Calculated properties

formula; symmetry; system; theory; remark; result
ordered Nb0.5Ta0.5C; P4/mmm; -; revPBE; -; "near-Fermi-level density of states (DOS, window half-width ≈ 0.2 eV) 0.340 states/eV per atom; ⟨vF⟩ 8.453 10⁵ m/s"
VMoN2; P63/mmc; +1.6% (0001) biaxial strain; DFT-PBEsol; -; "near-Fermi-level density of states (DOS, window half-width ≈ 0.2 eV) 0.320 states/eV per atom; strain-induced change in total energy 10.80 meV/atom; average in-plane stress (tensile positive) 11.32 GPa"
Ni4InGa; P-6m2; -; MS2; doubtful; near-Fermi-level density of states (DOS, window half-width ≈ 0.2 eV) 0.509 states/eV per atom
Li2Fe2PAs; P4mm; +3% (110) biaxial strain; DFT (r2SCAN); -; near-Fermi-level density of states (DOS, window half-width ≈ 0.2 eV) 0.518 states/eV per atom
CrCoB2; Pmn21; -; DFT (LDA); -; near-Fermi-level density of states (DOS, window half-width ≈ 0.2 eV) 0.862 states/eV per atom
SnSeTe; P63mc; -; DFT (r2SCAN); -; near-Fermi-level density of states (DOS, window half-width ≈ 0.2 eV) 0.513 states/eV per atom
SbAlP2; P-4m2; in the unit cell of GaAlP2; DFT (LDA); -; "near-Fermi-level density of states (DOS, window half-width ≈ 0.2 eV) 0.481 states/eV per atom; ⟨vF⟩ 5.909 10⁵ m/s"
IrCuAl6; P-6m2; 2.5 GPa; revTPSS; -; near-Fermi-level density of states (DOS, window half-width ≈ 0.2 eV) 0.321 states/eV per atom
NaSb; F-43m; -; r2SCAN+D4; -; "near-Fermi-level density of states (DOS, window half-width ≈ 0.2 eV) 1.993 states/eV per atom; ⟨vF⟩ 3.000 10⁵ m/s"
PdAl; Pm-3m; in the unit cell of NiAl; DFT-PBE; -; "near-Fermi-level density of states (DOS, window half-width ≈ 0.2 eV) 0.279 states/eV per atom; ⟨vF⟩ 11.08 10⁵ m/s"
Sc2PBr3; P4/mmm; -; BLYP; -; "near-Fermi-level density of states (DOS, window half-width ≈ 0.2 eV) 0.428 states/eV per atom; Voigt–Reuss–Hill shear modulus 29.31 GPa; modulus of elasticity (Hill average) 73.78 GPa; elastic stiffness coefficient c11 106.0 GPa; elastic stiffness coefficient c12 27.26 GPa; elastic stiffness coefficient c13 12.05 GPa"
ScTiN2; P4/mmm; 5 GPa; DFT (LDA); -; "near-Fermi-level density of states (DOS, window half-width ≈ 0.2 eV) 0.272 states/eV per atom; ⟨vF⟩ 6.914 10⁵ m/s"
Pd3CoSe2Te2; P3m1; -; DFT-PBEsol; -; near-Fermi-level density of states (DOS, window half-width ≈ 0.2 eV) 0.736 states/eV per atom
PtIrGeSi; Pmn21; -; LAK; -; near-Fermi-level density of states (DOS, window half-width ≈ 0.2 eV) 0.125 states/eV per atom
LaFeGe; P-62m; in the unit cell of ScFeGe; DFT-PBE; -; "near-Fermi-level density of states (DOS, window half-width ≈ 0.2 eV) 1.136 states/eV per atom; spin polarization around the Fermi energy -49.08 %; maximum atom-resolved spin moment 1.527 Bohr magnetons"
Ag3Sb; Pmm2; +1.6% uniaxial strain along [100]; DFT-PBEsol; -; "near-Fermi-level density of states (DOS, window half-width ≈ 0.2 eV) 0.278 states/eV per atom; ⟨vF⟩ 9.225 10⁵ m/s; strain-induced change in total energy 1.015 meV/atom; stress along the uniaxial loading direction (positive for tension) 0.913 GPa"
TiMo; Cmmm; -; DFT (r2SCAN); -; "near-Fermi-level density of states (DOS, window half-width ≈ 0.2 eV) 1.131 states/eV per atom; ⟨vF⟩ 4.550 10⁵ m/s"
BiSbSeTe2; Imm2; -; DFT (r2SCAN); -; near-Fermi-level density of states (DOS, window half-width ≈ 0.2 eV) 0.601 states/eV per atom
Pb5C4Ge; R3m; at 1.5 GPa; PBE+D3(BJ); -; near-Fermi-level density of states (DOS, window half-width ≈ 0.2 eV) 0.188 states/eV per atom
Fe3AlB; Pm-3m; -; DFT-PBE; -; "near-Fermi-level density of states (DOS, window half-width ≈ 0.2 eV) 0.724 states/eV per atom; spin polarization around the Fermi energy -64.27 %; maximum atom-resolved spin moment 1.564 Bohr magnetons"
Nb3W2Mo2; Fmm2; +2.25% (001) biaxial strain; LAK; -; near-Fermi-level density of states (DOS, window half-width ≈ 0.2 eV) 0.624 states/eV per atom
MnP-type NiSi; -; -2.4% (001) biaxial strain; DFT-PBE; -; near-Fermi-level density of states (DOS, window half-width ≈ 0.2 eV) 0.289 states/eV per atom
ordered Zr0.5Ti0.5N; P-6m2; -; r2SCAN+rVV10; -; near-Fermi-level density of states (DOS, window half-width ≈ 0.2 eV) 0.263 states/eV per atom
ErGa3; Pm-3m; at 5 GPa; DFT-PBEsol; -; "near-Fermi-level density of states (DOS, window half-width ≈ 0.2 eV) 2.256 states/eV per atom; ⟨vF⟩ 1.278 10⁵ m/s; spin polarization around the Fermi energy -86.87 %; maximum atom-resolved spin moment 2.509 Bohr magnetons"